Simulation summary

tetragonal Cd2HgS2Te [I-4m2] by AK13 → average electronic part of the relative permittivity 6.207, static refractive index n(0) averaged over directions 2.491
monoclinic Sb3GaS4Te2 [Cm] by rVV10 (remark: doubtful) → directionally averaged hole effective mass (harmonic mean) 0.385 m0
tetragonal MgScTi [I4mm] by LAK → density of states within about 0.2 eV of the Fermi energy 0.655 states/eV per atom, average vF 3.074 10⁵ m/s
rhombohedral BaTa2As2O11 [R-3m] by MS0 → formation enthalpy -2.4 eV per atom
trigonal InGa3Te3S [P3m1], at 2 GPa by DD-PBE0 → calculated band gap Eg 0.9 eV
trigonal BaHfAs2O8 [P-3] by HSE06+BSE → binding energy Eb of the lowest-energy direct exciton 1.142 eV, lowest dipole-allowed exciton energy 4.956 eV, BSE refractive index at 589 nm 1.864
orthorhombic Cu3NbS2Te2 [Cmm2] by r²SCAN → formation enthalpy -0.5 eV per atom
triclinic ZnAl2Se3Te [P1] by r²SCAN → volume per atom 26 A^3/atom
orthorhombic LaPdCu4 [Cmmm] by MACE-MPA-0 (machine-learned potential) → formation enthalpy -0.3 eV per atom
NiPt2Au9 [C2/m] by HSE06 → volume per atom 17 A^3/atom
hexagonal ReAlB4 [P6/mmm] by HSE12s → lowest zone-centre optic mode frequency (negative when imaginary) -32.85 cm-1
trigonal Si3C [P-3m1], uniaxially strained by +3% along [11-20] by LDA → volume per atom 14 A^3/atom
wurtzite BeO [P63mc], -1% biaxial strain in the (10-10) plane by r²SCAN → c 4.332 Å, density 3.066 g/cm³, nearest-neighbor distance averaged over all atoms 1.636 Å, shortest Be–X distance (X in the first shell) 1.636 Å, longest Be bond length in the first coordination shell 1.643 Å, (10-10) out-of-plane strain 0.467 %; vs observed: unstrained BeO (P63mc): density = 3 g/cm³ (fiber); unstrained BeO (bromellite, wurtzite type, P63mc): a = 2.69, c = 4.34 Å
ceria (CeO2), (110) biaxial strain, ε = -4.5% by r²SCAN → ε(0) 24; vs observed: unstrained CeO2 (Fm-3m): static permittivity = 26 (bulk)
tetragonal BaAgSeF [P4/nmm], uniaxially strained by +3% along [100] by r²SCAN → ΔE vs. the undeformed cell 4.265 meV atom⁻¹, uniaxial stress σ (positive in tension) 2.021 GPa
In4NAs3 [Amm2] by mBEEF → volume per atom 25 A^3/atom